Computed values

formula; system; method; remark; shortest Co–Rh interatomic distance involving the solute [angstrom]; shortest Co–Al interatomic distance involving the solute [angstrom]; Bader charge on the Co solute atom [e]; Hirshfeld magnetic moment on the Co solute atom [Bohr magnetons]; atomic volume of the Co solute (Voronoi) [Å³]
Co on the Al site at the coincidence interface between RhAl(110) and O-terminated α-quartz SiO2(0001); most stable site, solute coverage 1 atom per 1.25 nm², 10:6 coincidence cell, 0° rotation, SiO2 strained 0.9% and -1.1%; r2SCAN meta-GGA; "an idealized interface, with no sites tried inside the SiO2; the partner has distorted"; 2.47; 2.90; 0.45; 2.17; 13.1